First-principles data

HSE06 run on hexagonal lanthanum(III) oxide (#164), interstitial oxygen, lowest-energy configuration for each charge state (remark: not checked against measurements) finished: lowest diagonal component of the elastic dipole tensor in its principal axes, for charge state -2 and a Fermi level at the valence band edge (positive if it swells the crystal) = 5.3 eV, intermediate principal component of the defect elastic dipole in charge state -2, Fermi energy at the valence-band maximum, positive for a defect that expands the host = 12.1 eV, maximum principal elastic dipole, charge -2, EF − E_VBM = 0 (positive for expansion) = 12.1 eV
HSE06 run on rhombohedral perovskite lanthanum aluminum oxide, pair made of a hydrogen interstitial and a fluorine atom occupying an oxygen lattice site, lowest-energy configuration for each charge state (remark: rough, as the host's stress is far from linear; the pair may not be bound; not checked against measurements) finished: lowest diagonal component of the elastic dipole tensor in its principal axes, for charge state +2 and a Fermi level at the valence band edge (positive if it swells the crystal) = 2.6 eV, intermediate principal component of the defect elastic dipole in charge state +2, Fermi energy at the valence-band maximum, positive for a defect that expands the host = 4.5 eV, maximum principal elastic dipole, charge +2, EF − E_VBM = 0 (positive for expansion) = 12.9 eV
DD-r2SCAN run on HfO2 (hafnium dioxide) (#29), pair made of a hydrogen interstitial and a hydrogen interstitial, lowest-energy configuration for each charge state (remark: not checked against measurements) finished: lowest principal elastic dipole moment at charge 0 (positive sign: defect expands the lattice) = 6.7 eV, intermediate eigenvalue of the elastic dipole tensor in charge state 0 (positive for lattice expansion) = 7.3 eV, maximum eigenvalue of the elastic dipole tensor Pij for q = 0 (positive = expansive) = 9.5 eV
DD-r2SCAN run on wurtzite aluminum nitride (#186), sodium atom occupying an aluminum lattice site, lowest-energy configuration for each charge state (remark: not checked against measurements) finished: lowest principal elastic dipole moment at charge 0 (positive sign: defect expands the lattice) = 12.5 eV, intermediate eigenvalue of the elastic dipole tensor in charge state 0 (positive for lattice expansion) = 13.5 eV, maximum eigenvalue of the elastic dipole tensor Pij for q = 0 (positive = expansive) = 13.7 eV
DD-r2SCAN run on monoclinic gallia, hafnium atom occupying a gallium lattice site, lowest-energy configuration for each charge state (remark: not checked against measurements) finished: lowest diagonal component of the elastic dipole tensor in its principal axes, for charge state +1 and a Fermi level at the valence band edge (positive if it swells the crystal) = 8.9 eV, intermediate principal component of the defect elastic dipole in charge state +1, Fermi energy at the valence-band maximum, positive for a defect that expands the host = 10.6 eV, maximum principal elastic dipole, charge +1, EF − E_VBM = 0 (positive for expansion) = 10.9 eV
HSE06 run on 4H-SiC (P63mc), Fe on Si's site, in its lowest form at each charge (remark: not checked against measurements) finished: lowest principal elastic dipole moment at charge 0 (positive sign: defect expands the lattice) = -0.8 eV, intermediate eigenvalue of the elastic dipole tensor in charge state 0 (positive for lattice expansion) = 7.2 eV, maximum eigenvalue of the elastic dipole tensor Pij for q = 0 (positive = expansive) = 7.7 eV
PBEsol run on C (carbon) (#227), germanium interstitial, most stable configuration on the diffusion path (remark: a rival form or path lies close; the same calculation in r2SCAN missed its lab check) finished: lowest diagonal component of the elastic dipole tensor in its principal axes, for charge state +2 and a Fermi level at the valence band edge (positive if it swells the crystal) = 40.0 eV, intermediate principal component of the defect elastic dipole in charge state +2, Fermi energy at the valence-band maximum, positive for a defect that expands the host = 52.1 eV, maximum principal elastic dipole, charge +2, EF − E_VBM = 0 (positive for expansion) = 83.9 eV
r2SCAN run on wurtzite zinc(II) oxide, cobalt interstitial, most stable configuration on the diffusion path (remark: a rival form or path lies close; the supercell may bias an open shell's anisotropy; a doubtful electronic state; not checked against measurements) finished: lowest diagonal component of the elastic dipole tensor in its principal axes, for charge state +2 and a Fermi level at the valence band edge (positive if it swells the crystal) = 9.7 eV, intermediate principal component of the defect elastic dipole in charge state +2, Fermi energy at the valence-band maximum, positive for a defect that expands the host = 14.6 eV, maximum principal elastic dipole, charge +2, EF − E_VBM = 0 (positive for expansion) = 14.6 eV
r2SCAN run on c-boron nitride, nitrogen antisite on the boron site, lowest-energy configuration for each charge state (remark: not checked against measurements) finished: lowest diagonal component of the elastic dipole tensor in its principal axes, for charge state +1 and a Fermi level at the valence band edge (positive if it swells the crystal) = -3.6 eV, intermediate principal component of the defect elastic dipole in charge state +1, Fermi energy at the valence-band maximum, positive for a defect that expands the host = -3.6 eV, maximum principal elastic dipole, charge +1, EF − E_VBM = 0 (positive for expansion) = 18.9 eV
r2SCAN run on θ-copper dialuminide, manganese atom occupying a copper lattice site (remark: not checked against measurements) finished: lowest eigenvalue of the elastic dipole tensor (positive for lattice expansion) = 1.2 eV, intermediate principal elastic dipole component (sign convention: positive = expansive) = 2.4 eV, elastic dipole tensor, max. principal value (> 0 for expansion) = 2.4 eV
HSE06 run on HfSiO4 (I41/amd), Bi on Hf's site, in its lowest form at each charge (remark: not checked against measurements) finished: lowest diagonal component of the elastic dipole tensor in its principal axes, for charge state +1 and a Fermi level at the valence band edge (positive if it swells the crystal) = 1.6 eV, intermediate principal component of the defect elastic dipole in charge state +1, Fermi energy at the valence-band maximum, positive for a defect that expands the host = 1.6 eV, maximum principal elastic dipole, charge +1, EF − E_VBM = 0 (positive for expansion) = 4.4 eV
r2SCAN run on monoclinic zirconium oxide (#14), pair made of a carbon atom occupying an oxygen lattice site and a carbon atom occupying an oxygen lattice site, lowest-energy configuration for each charge state (remark: not checked against measurements) finished: lowest diagonal component of the elastic dipole tensor in its principal axes, for charge state +2 and a Fermi level at the valence band edge (positive if it swells the crystal) = 1.4 eV, intermediate principal component of the defect elastic dipole in charge state +2, Fermi energy at the valence-band maximum, positive for a defect that expands the host = 2.2 eV, maximum principal elastic dipole, charge +2, EF − E_VBM = 0 (positive for expansion) = 9.2 eV
PBEsol run on bcc tungsten, fluorine interstitial, most stable configuration on the diffusion path (remark: this method missed its lab check) finished: lowest eigenvalue of the elastic dipole tensor (positive for lattice expansion) = 21.4 eV, intermediate principal elastic dipole component (sign convention: positive = expansive) = 21.4 eV, elastic dipole tensor, max. principal value (> 0 for expansion) = 22.8 eV
DD-r2SCAN run on InGaZnO4 (P2/m), Li on Zn's site next to W on In's site, with its cations ordered, in its lowest form at each charge (remark: not checked against measurements) finished: lowest diagonal component of the elastic dipole tensor in its principal axes, for charge state +2 and a Fermi level at the valence band edge (positive if it swells the crystal) = -8.5 eV, intermediate principal component of the defect elastic dipole in charge state +2, Fermi energy at the valence-band maximum, positive for a defect that expands the host = 2.9 eV, maximum principal elastic dipole, charge +2, EF − E_VBM = 0 (positive for expansion) = 11.4 eV
HSE06 run on bixbyite indium sesquioxide (#206), iron atom occupying an indium lattice site, lowest-energy configuration for each charge state (remark: the supercell may bias an open shell's anisotropy; not checked against measurements) finished: lowest principal elastic dipole moment at charge 0 (positive sign: defect expands the lattice) = -7.8 eV, intermediate eigenvalue of the elastic dipole tensor in charge state 0 (positive for lattice expansion) = -7.4 eV, maximum eigenvalue of the elastic dipole tensor Pij for q = 0 (positive = expansive) = -6.7 eV
DD-r2SCAN run on MgO (Fm-3m), B on Mg's site next to a vacancy of Mg, in its lowest form at each charge (remark: the supercell may bias an open shell's anisotropy; not checked against measurements) finished: lowest principal elastic dipole moment at charge 0 (positive sign: defect expands the lattice) = -2.8 eV, intermediate eigenvalue of the elastic dipole tensor in charge state 0 (positive for lattice expansion) = 0.0 eV, maximum eigenvalue of the elastic dipole tensor Pij for q = 0 (positive = expansive) = 7.4 eV
HSE06 run on cubic zinc(II) selenide, hydrogen interstitial, most stable configuration on the diffusion path (remark: not checked against measurements) finished: lowest diagonal component of the elastic dipole tensor in its principal axes, for charge state +1 and a Fermi level at the valence band edge (positive if it swells the crystal) = 5.3 eV, intermediate principal component of the defect elastic dipole in charge state +1, Fermi energy at the valence-band maximum, positive for a defect that expands the host = 5.3 eV, maximum principal elastic dipole, charge +1, EF − E_VBM = 0 (positive for expansion) = 8.0 eV
r2SCAN run on c-silicon, pair made of a carbon interstitial and a substitutional boron dopant, lowest-energy configuration for each charge state finished: lowest principal elastic dipole moment at charge 0 (positive sign: defect expands the lattice) = -7.9 eV, intermediate eigenvalue of the elastic dipole tensor in charge state 0 (positive for lattice expansion) = -3.3 eV, maximum eigenvalue of the elastic dipole tensor Pij for q = 0 (positive = expansive) = 7.3 eV
r2SCAN run on β-silicon nitride, hafnium interstitial, most stable configuration on the diffusion path (remark: the supercell may bias an open shell's anisotropy; not checked against measurements) finished: lowest diagonal component of the elastic dipole tensor in its principal axes, for charge state +2 and a Fermi level at the valence band edge (positive if it swells the crystal) = 6.2 eV, intermediate principal component of the defect elastic dipole in charge state +2, Fermi energy at the valence-band maximum, positive for a defect that expands the host = 8.7 eV, maximum principal elastic dipole, charge +2, EF − E_VBM = 0 (positive for expansion) = 8.7 eV
HSE06 run on wurtzite gallium(III) nitride (#186), pair made of interstitial nitrogen and a phosphorus atom occupying a nitrogen lattice site, lowest-energy configuration for each charge state (remark: not checked against measurements) finished: lowest principal elastic dipole moment at charge 0 (positive sign: defect expands the lattice) = 22.3 eV, intermediate eigenvalue of the elastic dipole tensor in charge state 0 (positive for lattice expansion) = 25.8 eV, maximum eigenvalue of the elastic dipole tensor Pij for q = 0 (positive = expansive) = 33.0 eV
r2SCAN run on anatase (titania), pair made of a nitrogen atom occupying an oxygen lattice site and an aluminum atom occupying a titanium lattice site, lowest-energy configuration for each charge state (remark: not checked against measurements) finished: lowest diagonal component of the elastic dipole tensor in its principal axes, for charge state +4 and a Fermi level at the valence band edge (positive if it swells the crystal) = 13.8 eV, intermediate principal component of the defect elastic dipole in charge state +4, Fermi energy at the valence-band maximum, positive for a defect that expands the host = 19.9 eV, maximum principal elastic dipole, charge +4, EF − E_VBM = 0 (positive for expansion) = 23.5 eV
r2SCAN run on rutile germanium oxide, pair made of a vacancy on the oxygen sublattice and a fluorine atom occupying an oxygen lattice site, most stable configuration on the diffusion path (remark: a rival form or path lies close; not checked against measurements) finished: lowest diagonal component of the elastic dipole tensor in its principal axes, for charge state +1 and a Fermi level at the valence band edge (positive if it swells the crystal) = -8.2 eV, intermediate principal component of the defect elastic dipole in charge state +1, Fermi energy at the valence-band maximum, positive for a defect that expands the host = -0.7 eV, maximum principal elastic dipole, charge +1, EF − E_VBM = 0 (positive for expansion) = 4.6 eV
HSEsol run on tetragonal rutile stannic oxide, yttrium atom occupying a tin lattice site, lowest-energy configuration for each charge state (remark: the supercell may bias an open shell's anisotropy; not checked against measurements) finished: lowest principal elastic dipole moment at charge 0 (positive sign: defect expands the lattice) = 12.5 eV, intermediate eigenvalue of the elastic dipole tensor in charge state 0 (positive for lattice expansion) = 14.1 eV, maximum eigenvalue of the elastic dipole tensor Pij for q = 0 (positive = expansive) = 17.3 eV
DD-r2SCAN run on alpha-aluminium oxide, pair made of a hydrogen interstitial and a fluorine atom occupying an oxygen lattice site, lowest-energy configuration for each charge state (remark: the pair may not be bound; not checked against measurements) finished: lowest diagonal component of the elastic dipole tensor in its principal axes, for charge state +2 and a Fermi level at the valence band edge (positive if it swells the crystal) = 2.0 eV, intermediate principal component of the defect elastic dipole in charge state +2, Fermi energy at the valence-band maximum, positive for a defect that expands the host = 3.4 eV, maximum principal elastic dipole, charge +2, EF − E_VBM = 0 (positive for expansion) = 26.8 eV